## Ga7P4Sb3 (R3m, no. 160)
DFT-r2SCAN results
formation energy per atom: -0.3 eV atom⁻¹

## rubidium thallium potassium hydride (Rb2TlKH4) (Cmmm, no. 65)
BEEF-vdW results
average volume per atom: 26 Å³ per atom

## AlKSeTe (I2_12_12_1, no. 24), uniaxial [010] strain of +1.2%
mBEEF results
average volume per atom: 33 Å³ per atom

## niobium tin selenide (NbSn3Se8) (P2/m, no. 10)
HSE06+D3(BJ) results
density of states N(E) averaged over approximately E_F ± 0.4 eV: 0.168 states/eV per atom

## SnPtS4 (P-3m1)
SevenNet-0+D3(BJ) (machine-learned potential) results
frequency of the lowest Γ-point optical mode (negative values denote imaginary frequencies): 30.61 1/cm

## Nb3Ru4Al (I4/mmm)
SevenNet-0 (machine-learned potential) results
bulk modulus B_0: 208 GPa

## CrB-type SrSi
DFT-HSE06 results
remark: without LO-TO splitting
highest Γ-point phonon frequency: 353 1/cm

## MgCu6In intermetallic (P-6m2, no. 187)
OFR2 results
average volume per atom: 13 Å³ per atom

## RuIr3 intermetallic (Pm-3m, no. 221)
PET-OMAD-S (machine-learned potential) results
structural energy difference relative to the I4/mmm form: -0.41 meV atom⁻¹

## AuCu2Sn intermetallic (Amm2, no. 38)
PET-OMat-S (machine-learned potential) results
remark: without LO-TO splitting
highest Γ-point phonon frequency: 192 1/cm

## GaBiS4 (Cmmm)
PBEsol+D3(BJ) results
density of states N(E) averaged over approximately E_F ± 0.2 eV: 0.578 states/eV per atom

## barium silver copper arsenide (Ba2AgCuAs2) (P-6m2, no. 187)
DFT-HSE06 results
formation energy per atom: -0.9 eV atom⁻¹

## ZnAl2SnN4 (I-42m)
BEEF-vdW results
remark: without LO-TO splitting
highest Γ-point phonon frequency: 648 1/cm

## Hf2V2W3 intermetallic (R-3m, no. 166)
SevenNet-0 (machine-learned potential) results
formation energy per atom: 0.0 eV atom⁻¹

## iron nickel telluride (FeNi2Te4) (C2/m, no. 12)
DFT-r2SCAN results
average volume per atom: 20 Å³ per atom

## Ba3SiO (Imma, no. 74), under an applied pressure of 4.5 GPa
r2SCANh results
theoretical lowest direct bandgap: 0.426 eV